First-principles data

When Li2Pb3US6 (space group C2/m) is calculated with r²SCAN, the sizes of spin moments (with spin-orbit coupling, U) is 1.78 μB. We ran r²SCAN on Ni4Pd4Pt (space group I4/mmm) and found that its sizes of spin moments (with spin-orbit coupling, Ni) is 0.98 μB, its sizes of spin moments (with spin-orbit coupling, Pd) is 0.29 μB, its sizes of spin moments (with spin-orbit coupling, Pt) is 0.38 μB and its net spin moment (with spin-orbit coupling) is 5.09 μB per formula unit. When monoclinic Mn2SnF6 (space group C2/m, No. 12) is calculated with r2SCAN+U, the sizes of spin moments (with spin-orbit coupling, Mn) is 4.21 μB. When monoclinic Cs2PaCl2F4 (space group C2/m, No. 12) is calculated with r2SCAN+rVV10, the sizes of spin moments (with spin-orbit coupling, Pa) is 0.72 μB and the net spin moment (with spin-orbit coupling) is 0.94 μB per formula unit. We ran r2SCAN+rVV10 on tetragonal Cu2MnGeTe4 (space group I-42m, No. 121) and found that its sizes of spin moments (with spin-orbit coupling, Mn) is 4.31 μB. We ran r²SCAN on trigonal Ba3Pt2ScO9 (space group P-3m1, No. 164) and found that its sizes of spin moments (with spin-orbit coupling, Pt) is 0.00 μB and its net spin moment (with spin-orbit coupling) is 0.00 μB per formula unit. When tetragonal NpOBr4 (space group I4/m, No. 87) is calculated with r2SCAN+rVV10, the sizes of spin moments (with spin-orbit coupling, Np) is 1.12 μB. When Ni4PdPt (space group C2/m) is calculated with r²SCAN, the sizes of spin moments (with spin-orbit coupling, Ni) is 0.90 μB, the sizes of spin moments (with spin-orbit coupling, Pd) is 0.31 μB, the sizes of spin moments (with spin-orbit coupling, Pt) is 0.38 μB and the net spin moment (with spin-orbit coupling) is 3.95 μB per formula unit. We ran r²SCAN on monoclinic La8CoNiPt2 (space group P2/m, No. 10) and found that its sizes of spin moments (with spin-orbit coupling, Co) is 0.17 μB and its net spin moment (with spin-orbit coupling) is 0.57 μB per formula unit. When K2PbMnI6 (space group R-3) is calculated with r2SCAN+U+rVV10, the sizes of spin moments (with spin-orbit coupling, Mn) is 4.62 μB. When tetragonal CoPt12In3 (space group P4/mmm, No. 123) is calculated with r²SCAN, the sizes of spin moments (with spin-orbit coupling, Co) is 2.36 μB and the net spin moment (with spin-orbit coupling) is 3.24 μB per formula unit. We ran r2SCAN+U on trigonal CsBaPuBr6 (space group P-31c, No. 163) and found that its sizes of spin moments (with spin-orbit coupling, Pu) is 4.65 μB and its net spin moment (with spin-orbit coupling) is 4.86 μB per formula unit. We ran r2SCAN+rVV10 on monoclinic Ni2VTeSe2 (space group P2_1/m, No. 11) and found that its sizes of spin moments (with spin-orbit coupling, V) is 1.02 μB. When V2CuAu (space group P4mm) is calculated with r²SCAN, the sizes of spin moments (with spin-orbit coupling, V) is 1.43 μB. We ran r2SCAN+rVV10 on rhombohedral Pb2YUS6 (space group R3, No. 146) and found that its sizes of spin moments (with spin-orbit coupling, U) is 1.07 μB. When Pd12Pt3Zn (space group P4/mmm) is calculated with r²SCAN, the sizes of spin moments (with spin-orbit coupling, Pd) is 0.14 μB, the sizes of spin moments (with spin-orbit coupling, Pt) is 0.14 μB and the net spin moment (with spin-orbit coupling) is 2.03 μB per formula unit. When rhombohedral KNpCl6 (space group R-3, No. 148) is calculated with r2SCAN+rVV10, the sizes of spin moments (with spin-orbit coupling, Np) is 1.99 μB. When orthorhombic TaFeNiRh (space group Pmmm, No. 47) is calculated with r²SCAN, the sizes of spin moments (with spin-orbit coupling, Ta) is 0.39 μB, the sizes of spin moments (with spin-orbit coupling, Fe) is 2.39 μB and the net spin moment (with spin-orbit coupling) is 1.90 μB per formula unit. When K2PtNp3O12 (space group R-3m) is calculated with r2SCAN+U, the sizes of spin moments (with spin-orbit coupling, Np) is 0.96 μB and the net spin moment (with spin-orbit coupling) is 0.95 μB per formula unit. We ran r²SCAN on cubic Ti6InSn (space group Pm-3, No. 200) and found that its sizes of spin moments (with spin-orbit coupling, Ti) is 0.83 μB and its net spin moment (with spin-orbit coupling) is 7.06 μB per formula unit. When triclinic Na2TlVCl6 (space group P1, No. 1) is calculated with r2SCAN+U+rVV10, the sizes of spin moments (with spin-orbit coupling, V) is 1.76 μB and the net spin moment (with spin-orbit coupling) is 2.00 μB per formula unit. When tetragonal Mn2Pd9Sb (space group P4/mmm, No. 123) is calculated with r²SCAN, the sizes of spin moments (with spin-orbit coupling, Mn) is 4.18 μB and the net spin moment (with spin-orbit coupling) is 9.71 μB per formula unit. We ran r²SCAN on trigonal CePdSbH (space group P3m1, No. 156) and found that its sizes of spin moments (with spin-orbit coupling, Ce) is 0.91 μB. When ScCoRhSn (space group F-43m) is calculated with r²SCAN, the sizes of spin moments (with spin-orbit coupling, Co) is 1.53 μB. We ran r²SCAN on tetragonal Sc5CoPt2In2 (space group P4/mbm, No. 127) and found that its sizes of spin moments (with spin-orbit coupling, Co) is 1.23 μB. When monoclinic Tl2Ag2NpS4 (space group C2/m, No. 12) is calculated with r²SCAN, the sizes of spin moments (with spin-orbit coupling, Np) is 2.82 μB and the net spin moment (with spin-orbit coupling) is 2.86 μB per formula unit. We ran r²SCAN on monoclinic Mg2Hg2RuO6 (space group C2/m, No. 12) and found that its sizes of spin moments (with spin-orbit coupling, Ru) is 1.04 μB. We ran r²SCAN on tetragonal Nb8Fe2PdSb4 (space group I-42m, No. 121) and found that its sizes of spin moments (with spin-orbit coupling, Fe) is 2.46 μB. When rhombohedral PdCr3Te8 (space group R-3m, No. 166) is calculated with r2SCAN+rVV10, the sizes of spin moments (with spin-orbit coupling, Cr) is 2.95 μB, the sizes of spin moments (with spin-orbit coupling, Te) is 0.13 μB and the net spin moment (with spin-orbit coupling) is 7.88 μB per formula unit. We ran r2SCAN+rVV10 on monoclinic BaPdNpTe3 (space group P2_1/m, No. 11) and found that its sizes of spin moments (with spin-orbit coupling, Np) is 3.59 μB and its net spin moment (with spin-orbit coupling) is 3.64 μB per formula unit. When MgCoSn4 (space group I4/mcm) is calculated with r²SCAN, the sizes of spin moments (with spin-orbit coupling, Co) is 1.28 μB and the net spin moment (with spin-orbit coupling) is 1.15 μB per formula unit. We ran r2SCAN+U on orthorhombic PtCr2O6 (space group Pnnm, No. 58) and found that its sizes of spin moments (with spin-orbit coupling, Cr) is 1.96 μB and its net spin moment (with spin-orbit coupling) is 4.01 μB per formula unit.